Calculated properties

HSE06 on r²SCAN geometries predicts that 3C-SiC (F-43m) with Zn on 3.12% of the Si sites (1.5×10²¹ cm⁻³) (periodic array of neutral dopants, at the undoped r2SCAN lattice, no spin-orbit coupling) (remark: not checked against measurements; a negative gap means that bands overlap; its carriers are neither clearly free nor bound) has a calculated energy gap between the highest occupied and lowest unoccupied bands of the doped cell on the k-point mesh of -0.228 eV. HSE06 on r²SCAN geometries predicts that 4H-SiC (space group P6₃mc) in which S replaces 2.78% of the C atoms (1.3×10²¹ cm⁻³) (periodic array of neutral dopants, site beside 4 Si (hexagonal), at the undoped r2SCAN lattice, site symmetry m, no spin-orbit coupling) (remark: not checked against measurements; another form is close in energy, and other methods may prefer it) has a calculated energy gap between the highest occupied and lowest unoccupied bands of the doped cell on the k-point mesh of 0.700 eV. r2SCAN gives SiGe (F-43m) with O on 3.12% of the Si sites (7.3×10²⁰ cm⁻³) (ordered alloy, periodic array of neutral dopants, at the undoped r2SCAN lattice, site symmetry 3m, no spin-orbit coupling) (remark: not checked against measurements; another form is close in energy, and other methods may prefer it; other states lie between the host-like edges) a calculated energy gap between the highest occupied and lowest unoccupied bands of the doped cell on the k-point mesh of 0.208 eV. LAK on r²SCAN geometries predicts that InSb (F-43m) at a substitutional N doping level of 4.5×10²⁰ cm⁻³ (Sb-site dopant fraction x = 3.12%) (periodic array of neutral dopants, at the undoped r2SCAN+rVV10 lattice, no spin-orbit coupling) (remark: not checked against measurements; the doped cell's gap is inverted; the doped cell is a semimetal) has a calculated energy gap between the highest occupied and lowest unoccupied bands of the doped cell on the k-point mesh of 0.000 eV.